DFT results

crystal  space group  case  theory  remark  substitution energy [eV]
In2Ga3PAs4  Cm  Al substituting for In (next to 3 As and 1 P), 1 in 6  PET-OMat-S (machine-learned potential)  -  -0.60
monoclinic InVO4  C2/m  Al substituting for In (site 1 of 2), 1 in 4  r²SCAN+rVV10  -  -2.91
Y2Au3Al4Sn  C222  Hg substituting for Al (site 1 of 3), 1 in 12  BEEF-vdW  doubtful: it includes the strain energy of another functional's geometry  1.59
triclinic Cd2CaCs2Te4  P-1, triclinic  Sr-for-Cs substitution, substituted fraction x = 1/8  DFT-PBEsol  doubtful  0.47
rhombohedral AlAg4Mg3  R-3m, rhombohedral  Cd-for-Al substitution, substituted fraction x = 1/4  DFT-HSE06  doubtful: it includes the strain energy of another functional's geometry  0.01
orthorhombic CuLi4NBr2  Immm, orthorhombic  Te-for-Br substitution, substituted fraction x = 1/10  DFT-PBEsol  -  1.63
hexagonal TiO (titanium monoxide)  P-62m, hexagonal  Pb-for-Ti substitution (3-fold site), substituted fraction x = 1/18  DFT-HSE06  -  5.62
rhombohedral NiCoHfSi3  R3m, rhombohedral  Au-for-Ni substitution, substituted fraction x = 1/4  DFT-PBEsol  -  0.87
monoclinic HfS3 (hafnium trisulfide)  P2_1/m, monoclinic  Ti-for-Hf substitution, substituted fraction x = 1/8  SCAN  doubtful: it includes the strain energy of another functional's geometry  0.97
PdGeS3  -  Fe-for-Pd substitution in a sheet, substituted fraction x = 1/4  DFT (LDA)  doubtful: it includes the strain energy of another functional's geometry  -0.87
Sr-åkermanite (strontium magnesium disilicate)  -  Rb-for-Sr substitution, substituted fraction x = 1/8  PET-OMat-S (machine-learned potential)  -  3.77
α-tin monoxide  -  Y-for-Sn substitution, substituted fraction x = 1/16  vdW-DF3-opt1  doubtful: it includes the strain energy of another functional's geometry  -3.23
cubic Al2Ti6N  Fm-3m, cubic  Hf-for-Ti substitution, substituted fraction x = 1/24  TM  -  0.22
ZnPo  F-43m  Au substituting for Zn, 1 in 16  r²SCAN+D3(BJ)-ATM+SOC  -  0.86
hexagonal NbHfCS  P-6m2, hexagonal  Ta-for-Nb substitution, substituted fraction x = 1/8  MACE-MPA-0 (machine-learned potential)  -  -0.08
tetragonal Zn4RuSc2  P4/nmm, tetragonal  Cd-for-Zn substitution, substituted fraction x = 1/16  DFT-r2SCAN  -  0.56
AgAlO2  Pna21  Na substituting for Ag, 1 in 8  DFT-PBEsol  -  -2.89
tetragonal Al5Cu  P4/mmm, tetragonal  Ga-for-Al substitution (site 1 of 3), substituted fraction x = 1/20  DFT-r2SCAN  -  0.15
Sc2ZnO4  Fd-3m  In substituting for Zn, 1 in 4  optPBE-vdW  -  1.37
cubic SnAlV6  Pm-3, cubic  Ge-for-Al substitution, substituted fraction x = 1/4  DFT-r2SCAN  doubtful: the cells may be in different spin or electronic states, so their differences needn't come from the stated change  -1.06
monoclinic MoTa6C7  C2/m, monoclinic  Hf-for-Ta substitution (site 1 of 3), substituted fraction x = 1/18  DFT-HSE06  doubtful: the cell isn't fully relaxed  -0.74
tetragonal Zn2Ca3Sr  P4mm, tetragonal  Al-for-Zn substitution (next to 4 Ca and 4 Sr), substituted fraction x = 1/8  DFT-HSE06  -  0.04
Zn6SeTe5  Cm  Au substituting for Zn (site 3 of 6), 1 in 18  PBEsol+D3  doubtful: it includes the strain energy of another functional's geometry  1.92
C54 titanium disilicide  Fddd, orthorhombic  Er-for-Ti substitution, substituted fraction x = 1/12  SevenNet-l3i5 (machine-learned potential)  -  1.17